Calculations on a substrate-free ZrO₂ film 5 cation layers thick, cut parallel to the (1̄11) plane of the monoclinic P21/c crystal (44 Å² surface cell, 3 H₂O added to each of the top and bottom faces) with r2SCAN+rVV10 (remark: not checked against measurements) yield a σ_surf along the 6.76 Å cell vector (tension-positive convention) of 1.11 N/m, an in-plane surface stress normal to the 6.76 Å lattice vector (positive = tensile) of 1.14 N/m and a surface shear stress magnitude along the 6.76 Å cell vector of 0.02 N/m.